Computed values

At the rVV10 level, a neutral missing Ge atom (site 2 of 3) in ordered Ge1.5Si1.5N4 (space group Pm, monoclinic) (28-atom host supercell) shows a net magnetic moment of the simulation cell (spin only) of 3.997 Bohr magnetons and a maximum spin magnetic moment on a single atom of 0.639 Bohr magnetons.
At the DFT (PBEsol) level, a neutral missing Al atom in AlBN2 (space group R3m, rhombohedral) (28-atom host supercell) shows a net magnetic moment of the simulation cell (spin only) of 3 Bohr magnetons and a maximum spin magnetic moment on a single atom of 0.550 Bohr magnetons.
According to DFT (PBE), In substituting for Sn in SnSiO4 (space group P-421m) (1 in 4) (remark: doubtful) has a net magnetic moment of the simulation cell (spin only) of 0.356 Bohr magnetons and a maximum spin magnetic moment on a single atom of 0.073 Bohr magnetons.
At the PBE+D3(BJ) level, S-site Cl (site 4 of 5) in Hf2ZrS5Se (space group P3m1, trigonal) (1 out of 20) (remark: doubtful) shows a net magnetic moment of the simulation cell (spin only) of 0.083 Bohr magnetons and a maximum spin magnetic moment on a single atom of 0.013 Bohr magnetons.
At the DFT (PBE) level, a neutral Ga vacancy in In3GaP4 (space group P-4m2) (under +1.6% of biaxial strain in the (001) plane (on the ordered crystal's own axes), 32-atom cell) (remark: doubtful) shows a net magnetic moment of the simulation cell (spin only) of 0.176 Bohr magnetons and a maximum spin magnetic moment on a single atom of 0.017 Bohr magnetons.
According to DFT (PBEsol), the neutral S self-interstitial in ordered Na0.5Li1.5S (space group Fd-3m, cubic) (24-atom host supercell) has a net magnetic moment of the simulation cell (spin only) of 1.957 Bohr magnetons and a maximum spin magnetic moment on a single atom of 0.330 Bohr magnetons.
At the PBE+D3 level, Si-site B (next to 4 N) in N-melilite La2Si3N4O3 (doped with 8.33% boron) shows a net magnetic moment of the simulation cell (spin only) of 1 Bohr magnetons and a maximum spin magnetic moment on a single atom of 0.177 Bohr magnetons.
At the RPBE+D3 level, a neutral Mg vacancy (site 3 of 3) in Mg3ZnF8 (space group Pmmm) (36-atom cell) (remark: doubtful) shows a net magnetic moment of the simulation cell (spin only) of 1.999 Bohr magnetons.
According to DFT (PBE), Cd substituting for Al in YAlO3 (space group R-3c) (1 in 8) has a net magnetic moment of the simulation cell (spin only) of 0.999 Bohr magnetons and a maximum spin magnetic moment on a single atom of 0.089 Bohr magnetons.
According to revPBE, N substituting for O (site 1 of 3) in CrO3 (space group Ama2) (16.7% N) has a net magnetic moment of the simulation cell (spin only) of 1 Bohr magnetons and a maximum spin magnetic moment on a single atom of 0.281 Bohr magnetons.
According to DFT (PBEsol), Te substituting for Br in K4Cl3Br (space group R-3m) (1 in 4) has a net magnetic moment of the simulation cell (spin only) of 1 Bohr magnetons.
At the DFT (PBE) level, Ru-site Fe (site 1 of 7) in Ru11Pt (space group Pmm2, orthorhombic) (doped with 4.55% iron) (remark: doubtful) shows a net magnetic moment of the simulation cell (spin only) of 1.774 Bohr magnetons.
According to r2SCAN+D3(BJ), a neutral Sc vacancy in Sc3AlIn2N6 (space group P31m) (36-atom cell) has a net magnetic moment of the simulation cell (spin only) of 3 Bohr magnetons and a maximum spin magnetic moment on a single atom of 0.573 Bohr magnetons.
According to DFT (PBEsol), a neutral Zr vacancy in monoclinic ZrO2 (space group P21/c) (24-atom cell) has a net magnetic moment of the simulation cell (spin only) of 4 Bohr magnetons and a maximum spin magnetic moment on a single atom of 0.713 Bohr magnetons.
According to DFT (PBEsol), N substituting for O (4-fold site) in HgZnO2 (space group P3m1) (1 in 18) has a net magnetic moment of the simulation cell (spin only) of 0.991 Bohr magnetons and a maximum spin magnetic moment on a single atom of 0.158 Bohr magnetons.
At the r2SCAN meta-GGA level, a neutral missing In atom in In2GaAs3 (space group Cm, monoclinic) (30-atom host supercell) (remark: doubtful: the moment doesn't fit the electron count, so bands are partly filled on this k-mesh) shows a net magnetic moment of the simulation cell (spin only) of 1.25 Bohr magnetons and a maximum spin magnetic moment on a single atom of 0.261 Bohr magnetons.
According to DFT (PBE), a neutral missing Ti atom in KLaTi2O6 (space group Amm2, orthorhombic) (30-atom host supercell) has a net magnetic moment of the simulation cell (spin only) of 4 Bohr magnetons and a maximum spin magnetic moment on a single atom of 0.609 Bohr magnetons.
At the DFT (PBE) level, Te-site Nb in Li2ZrTeO6 (space group R3, rhombohedral) (1 out of 4) shows a net magnetic moment of the simulation cell (spin only) of 0.999 Bohr magnetons and a maximum spin magnetic moment on a single atom of 0.131 Bohr magnetons.
At the DFT (PBEsol) level, a neutral missing Ta atom (site 1 of 2) in KLiTa2O6 (space group R3, rhombohedral) (30-atom host supercell) shows a net magnetic moment of the simulation cell (spin only) of 5 Bohr magnetons and a maximum spin magnetic moment on a single atom of 0.977 Bohr magnetons.
At the PBEsol+U level, a neutral missing Cr atom in CrFeO3 (space group R-3, rhombohedral) (40-atom host supercell) shows a net magnetic moment of the simulation cell (spin only) of 22 Bohr magnetons and a maximum spin magnetic moment on a single atom of 3.873 Bohr magnetons.
According to DFT (PBEsol), Cu substituting for Mg in MgO (space group Fm-3m) (1 in 27) has a net magnetic moment of the simulation cell (spin only) of 0.999 Bohr magnetons and a maximum spin magnetic moment on a single atom of 0.598 Bohr magnetons.
At the DFT (PBEsol) level, Y-site Ba (site 1 of 2) in Y2TaNbO8 (space group C2, monoclinic) (1 out of 4) shows a net magnetic moment of the simulation cell (spin only) of 0.997 Bohr magnetons and a maximum spin magnetic moment on a single atom of 0.144 Bohr magnetons.
At the PBE+U level, Fe substituting for Mn in SrMnSbF (space group P4/nmm) (1 in 8) shows a net magnetic moment of the simulation cell (spin only) of 1 Bohr magnetons and a maximum spin magnetic moment on a single atom of 4.518 Bohr magnetons.
According to DFT (PBE), Ti substituting for Ga (site 1 of 2) in defect chalcopyrite HgGa2Se4 (space group I-4) (10% Ti) has a net magnetic moment of the simulation cell (spin only) of 0.926 Bohr magnetons and a maximum spin magnetic moment on a single atom of 0.603 Bohr magnetons.
At the DFT (PBEsol) level, Se-site Bi in ordered SnS1.5Se0.5 (space group R-3m, rhombohedral) (1 out of 4) (remark: doubtful) shows a net magnetic moment of the simulation cell (spin only) of 0.332 Bohr magnetons and a maximum spin magnetic moment on a single atom of 0.052 Bohr magnetons.
At the r2SCAN meta-GGA level, N-site S (site 4 of 4) in alpha-Si3N4 (1 out of 16) shows a net magnetic moment of the simulation cell (spin only) of 0.999 Bohr magnetons and a maximum spin magnetic moment on a single atom of 0.051 Bohr magnetons.
At the r2SCAN meta-GGA level, a neutral missing In atom in β-NaFeO2-type LiInSe2 (32-atom host supercell) shows a net magnetic moment of the simulation cell (spin only) of 1 Bohr magnetons and a maximum spin magnetic moment on a single atom of 0.273 Bohr magnetons.
At the DFT-LDA level, Al-site Zn in GaAlO3 (space group R32, rhombohedral) (doped with 12.5% zinc) shows a net magnetic moment of the simulation cell (spin only) of 1 Bohr magnetons and a maximum spin magnetic moment on a single atom of 0.111 Bohr magnetons.
According to DFT (PBE), a neutral La-on-Gd antisite in LaGdO3 (space group P3m1) (under +1% of biaxial strain in the (0001) plane, 30-atom cell) has a net magnetic moment of the simulation cell (spin only) of 35 Bohr magnetons and a maximum spin magnetic moment on a single atom of 6.774 Bohr magnetons.
At the PW91 level, a neutral missing Te atom in PbSnSTe (space group R3m, rhombohedral) (28-atom host supercell) (remark: doubtful) shows a net magnetic moment of the simulation cell (spin only) of 0.250 Bohr magnetons and a maximum spin magnetic moment on a single atom of 0.037 Bohr magnetons.
At the DFT (PBEsol) level, O-site N (3-fold site) in SrSnO3 (space group Imma, orthorhombic) (1 out of 24) shows a net magnetic moment of the simulation cell (spin only) of 1.002 Bohr magnetons and a maximum spin magnetic moment on a single atom of 0.521 Bohr magnetons.
According to DFT (PBE), a neutral missing Ga atom (site 2 of 2) in cadmium thiogallate (CdGa2S4) (35-atom host supercell) has a net magnetic moment of the simulation cell (spin only) of 3 Bohr magnetons and a maximum spin magnetic moment on a single atom of 0.320 Bohr magnetons.